Calculated properties

Crystal, Functional, Work of interfacial separation [J/m^2], Minimum distance across the interface d_min [angstrom], Interfacial dipole [eV]
ZnCr₂O₄(100) (Fd3̄m)/MgO(100) (Fm3̄m) interface, r2SCAN+rVV10, 1.27, 1.97, 1.35